Calculated properties

(10-10)-oriented Co2Ga2Ge surface (P-3m1), 6.8 Å film by PBEsol+DMFT → largest lasting moment of a d shell in the paramagnet 0.364 μB, largest instantaneous moment of a d shell 1.426 μB, mass enhancement of the quasiparticles 1.510
stannite Cu2HgSnTe4, W_Sn center, 1 in 4 by LDA (remark: doubtful: the moment doesn't fit the electron count, so bands are partly filled on this k-mesh) → net spin moment of the cell 0.521 μB, largest spin moment on one atom 0.337 μB
YHBrI (P-3m1), sheet, 3 layers by rVV10 (remark: doubtful) → electron affinity 2.98 eV
Sr2OBr2 (Ibam), Cl_O center, 1 in 6 by LDA → computed widest gap near the Fermi level 3.131 eV, computed gap between filled and empty levels 0.000 eV
ZnTe (F-43m), (110) surface, 8.6 Å film by LDA → surface energy 0.41 J/m2; vs expt.: surface energy = 0.56 J/m² ((110) face, fracture energy, fracture experiments)
ScPd7As2 (I4/mmm) by r2SCAN → energy of formation -0.62 eV/atom
TiNb (P4/nmm), (001) surface, 19.3 Å film by LDA (remark: doubtful: it includes the strain energy of another functional's geometry) → surface energy 1.84 J/m2
CaTi2Ir3 (P4/mmm) by PBEsol → volume 16.2 Å³/atom
Hf3Pt2NiAl3 (P31m), neutral Ni-on-Pt antisite, 27-atom cell, from the pure elements by PBEsol → defect formation energy 1.18 eV
phi-Mn3Al10, Ag_Mn center, 1 in 6 by HSE03 → density of states within about 0.4 eV of the Fermi level 0.374 states/eV per atom, spin polarisation near the Fermi level -5.66 %, net spin moment of the cell 15.72 μB, largest spin moment on one atom 3.570 μB
Ni7Si (Fm-3m), Ge_Si center, 1 in 4 by PBEsol → density of states within about 0.4 eV of the Fermi level 1.289 states/eV per atom, net spin moment of the cell 9.339 μB, largest spin moment on one atom 0.510 μB
Mg2RhAl3 (P6_3/mmc) by HSE06 → computed band gap 0.00 eV
(100)-oriented Zn2Sn2GeO8 surface (C2/m), 15.6 Å film by PBEsol → ionization energy 7.32 eV
Sn4RuP4 (P1) by LDA (remark: doubtful: it includes the strain energy of another functional's geometry) → energy of formation -0.15 eV/atom
(010)-oriented PbSbO2I surface (P2_1/m), 10.6 Å film by PBEsol → mean distance to the nearest neighbour 2.314 Å, distance between the film's outermost nuclei 8.302 Å, shortest distance between two atoms 1.976 Å
(001)-oriented Ca2AgIn surface (Pmma), 10.5 Å film by HSE06 (remark: doubtful: it includes the strain energy of another functional's geometry) → surface energy 0.69 J/m2
tantalum diselenide (P-6m2), O_Se center (site 3 of 4), 12.5% O by r2SCAN+D3(BJ) → density of states within about 0.4 eV of the Fermi level 0.627 states/eV per atom
Ag6ZnGa5 (C2/m) by r2SCAN → shortest distance between two atoms 2.787 Å
Mg3Sn5O8 (Cmm2), sheet, 2 layers by HLE17 (remark: doubtful) → ionization energy 5.73 eV
(001)-oriented MgV4S8 surface (F-43m), 4.9 Å film by PBEsol+SOC → computed band gap 0.00 eV
(100)-oriented Ir4CuGa3 surface (I4/mmm), 10.6 Å film by HSE06 → computed band gap 0.00 eV
(001)-oriented CoPt surface (P4/nmm), 14.4 Å film by PBEsol → work function 5.60 eV
(110)-oriented MnAuCuAl surface (F-43m), 8.6 Å film by PBEsol → surface energy 1.47 J/m2
Y2GeMoO8 (I-4), In_Ge center, 1 in 4 by LDA (remark: doubtful: it includes the strain energy of another functional's geometry) → substitution energy 3.23 eV